Computed values

[DFT (r2SCAN)] HfNbBe2B2 [P63/mmc]: atomic volume = 10.6 Å³ per atom
[DFT (PBEsol)] HfTaCo2 [Fm-3m]: atomic volume = 14.5 Å³ per atom
[DFT (r2SCAN)] As4Ba2Mn2Sn [P-4m2]: formation energy per atom = -0.85 eV atom⁻¹
[r²SCAN+rVV10] Li2Ca5 [R-3m]: formation energy per atom = 0.09 eV atom⁻¹